Calculated properties

With HSE06 hybrid DFT, we obtain for a neutral vacant Ge site (Vac_Ge) in tetragonal ordered HgSn0.5Ge0.5As2 (space group I-4) (32-atom cell) a calculated HOMO-LUMO gap of 0.050 eV. Calculations on a neutral vacant Se site (Vac_Se) (next to 6 Pb) in trigonal CdPb2Se3 (space group P-3m1) (24-atom cell) with DFT-LDA yield a calculated HOMO-LUMO gap of 0.162 eV. Calculations on Ba2CuSi2O7 (space group P-421m) with B3LYP yield a calculated HOMO-LUMO gap of 3.399 eV and a largest local magnetic moment (spin contribution) of 0.750 μ_B. Calculations on a neutral Sn-on-Ge antisite (site 3 of 12) in SnGe12Si3 (space group P3m1) (64-atom cell) with DFT-LDA yield a calculated HOMO-LUMO gap of 0.000 eV. Calculations on triclinic Sn2Pb5Se7 (space group P-1) with SCAN+rVV10 yield a calculated HOMO-LUMO gap of 0.036 eV. With r2SCAN50, we obtain for a Cd dopant on a Zn site (Cd_Zn) in orthorhombic SnZnCu2S4 (space group Pmn21) (1 in 4) a calculated HOMO-LUMO gap of 3.932 eV. With BEEF-vdW, we obtain for a Ga dopant on an Al site (Ga_Al) in cubic Al2Nb3C (space group P4132) (1 in 8) a calculated HOMO-LUMO gap of 0.000 eV. Calculations on an Ir dopant on an In site (Ir_In) in corundum-type In2O3 (space group R-3c) (1 in 12) with r2SCAN meta-GGA yield a calculated HOMO-LUMO gap of 0.000 eV. Calculations on In substituting for Bi (next to 3 Bi and 3 Se) in SnBiSe (space group P3m1) (1 in 8) with r2SCAN+rVV10 yield a calculated HOMO-LUMO gap of 0.000 eV. With TPSS, we obtain for the neutral In self-interstitial (In_i) in tetragonal ordered In0.75Al0.25As (space group P-4m2) (32-atom cell) a calculated HOMO-LUMO gap of 0.000 eV. Calculations on a Sb dopant on a Te site (Sb_Te) (site 3 of 3) in monoclinic ordered PbSe0.5Te0.5 (space group Pm) (1 in 6) with DFT-LDA yield a calculated HOMO-LUMO gap of 0.000 eV. Calculations on cubic Pd3YSe4 (space group Pm-3n) with optB88-vdW yield a calculated HOMO-LUMO gap of 0.000 eV.